Simulation summary

formula; symmetry; system; method; result; measured
monoclinic Ca₃As₂O₆; P2₁/c; -; r2SCAN meta-GGA; atomic volume 15.6 Å³ per atom; -
orthorhombic CsK₂TaTe₄; Pnma; -; r2SCAN+rVV10; total magnetic moment per atom 0.00 μB per atom; -
rhombohedral GaAl₄As₅; R3m; -; HSE06 hybrid DFT; "calculated smallest direct gap 2.08 eV; calculated SOC-corrected band gap 1.97 eV; ρ_calc 4.00 g/cc; decomposition energy ΔE_d (compound minus competing phases) 3 meV/atom"; -
orthorhombic RbNa(N₃)₂; Pnma; -; r2SCAN+rVV10; total magnetic moment per atom 0.00 μB per atom; -
PdBi2; I4/mmm; -; r2SCAN meta-GGA; total magnetic moment per atom 0.00 μB per atom; -
Si19C4; I-43m; -; r2SCAN meta-GGA; "ρ_calc 2.41 g/cc; decomposition energy ΔE_d (compound minus competing phases) 332 meV/atom; cohesive energy per atom 4.95 eV/atom; electronic density of states at the Fermi level N(E_F) 0.03 per eV per atom"; -
trigonal AgTe₂; P3̄m1; -; rev-vdW-DF2; total magnetic moment per atom 0.00 μB per atom; -
La4O2NTe2F; C222; -; r2SCAN meta-GGA; atomic volume 22.9 Å³ per atom; -
trigonal Fe₇Ru₂Si₉; P3̄m1; spin-orbit: if heavy; r2SCAN with the coupling to phonons; Sommerfeld coefficient γ (r2SCAN, SOC-corrected where applicable) 4.06 mJ/(mol K²); -
tetragonal Ti₈O₅N₃F₈; P4/mmm; -; DFT (PBEsol); "ρ_calc 4.30 g/cc; decomposition energy ΔE_d (compound minus competing phases) 66 meV/atom; electronic density of states at the Fermi level N(E_F) 0.26 per eV per atom"; -
orthorhombic RbK₂AgAl₄O₈; P2₁2₁2₁; -; r2SCAN+rVV10; "shear modulus G 41 GPa; E 107 GPa"; -
CrB-type YGe; Cmcm; -; r2SCAN meta-GGA; "shear modulus G 60 GPa; E 145 GPa"; -
cubic MgIn₆As₄Se₄; F4̄3m; -; r2SCAN+rVV10; "ρ_calc 5.12 g/cc; decomposition energy ΔE_d (compound minus competing phases) 66 meV/atom; cohesive energy per atom 3.27 eV/atom"; -
cubic Cu₆TaNbTe₈; F4̄3m; temperature: 900, bands: hse06, carriers: electrons, doping: 19; AMSET without the carriers' screening of phonons (r2SCAN's bands fitted to HSE06's, with spin-orbit coupling); "thermoelectric power from AMSET for 10¹⁹ electrons/cm³ at 900 K -513 μV/K; n-type PF_max at 900 K calculated with AMSET 14.7 μW/(cm K²); maximum n-type power factor along the best axis at 900 K (AMSET) 14.7 μW/(cm K²); AMSET n-type PF_best/PF_worst at 900 K and the optimal doping for the best axis 1.0; zT_max (n-type, 900 K, assumed κ_lat) 1.08"; -
monoclinic Nd₂O₂(SO₄); C2/c; -; r2SCAN+rVV10; "ρ_calc 5.97 g/cc; decomposition energy ΔE_d (compound minus competing phases) -128 meV/atom"; density 6.11 g/cm³ (X-ray density)
rhombohedral Bi₂GaAsTe₆; R3; temperature: 900, bands: hse06, carriers: holes, doping: 19; strained cells' stresses (r2SCAN+rVV10); longitudinal elastic constant supplied to AMSET 42 GPa; -
tetragonal Ag₂MgSiTe₄; I4̄; temperature: 300; r2SCAN+rVV10; lattice thermal conductivity κ_L in the c direction at room temperature from the phonon BTE with the r2SCAN functional 0.81 W/(m K); -
trigonal MgSn₂Te₃; P3̄m1; -; r2SCAN+rVV10; "ρ_calc 5.94 g/cc; decomposition energy ΔE_d (compound minus competing phases) 40 meV/atom; cohesive energy per atom 3.20 eV/atom"; -
monoclinic CsCuPTeSe₂; P2₁/c; -; r2SCAN meta-GGA; B_0 16 GPa; -
ErHg2In; Fm-3m; (111) surface; DFT-LDA; vacuum work function 4.61 eV; -
tetragonal AgCuHgSnTe₄; I4̄; -; derived from Boltzmann transport at a constant relaxation time (r2SCAN's bands fitted to HSE06's, with spin-orbit coupling), and from Boltzmann transport with scattering in proportion to the density of states (r2SCAN's bands fitted to HSE06's, with spin-orbit coupling); S (undoped, T = 300 K, consensus of the CRTA and DOS scattering models) -164 μV/K; -
PrVO4; I41/amd; -; r2SCAN+U; ΔH_f -3.16 eV/atom; -
trigonal Rb₂Mo₃O₉(SeO₃); P31c; (101̄0) facet; r2SCAN meta-GGA; surface formation energy 0.35 J/m^2; -
tetragonal V₂NiSi; P4₂/mmc; -; r2SCAN meta-GGA; "maximum local magnetic moment 0.57 μB; μ_0M_s 0.07 T; modulus of the electron spin polarization P(E_F) 0.00 %; energy advantage of parallel spin alignment over the best alternative arrangement -7 meV per magnetic atom"; -